Calculated properties

compound & symmetry & functional & result \\
\hline
GdBe$_2$B$_4$O$_8$(BO$_3$) & #33 & r²SCAN & density 3.59 g/cm^3; ΔE vs. competing phases -18 meV/atom; energy of cohesion 6.76 eV atom⁻¹ \\
Ge3SbI5 & P3m1 & r²SCAN+rVV10 & net magnetization 0.00 μ_B/atom \\